{"formula": "hexagonal Ru", "sg": "P6_3/mmc, No. 194", "case": "freestanding [0001]-oriented nanowire, 1.22 nm in diameter,, 37 atoms per repeat, in a competing spin state with moments of up to 0.55 μB that sum to 0.23 μB", "xc": "PBEsol on rescaled r2SCAN geometries", "remark": "functionals differ widely on its moments", "total energy per 37-atom cell referenced to the spin configuration whose moments reach 0.55 μB and add up to 0.39 μB [eV]": 0.00}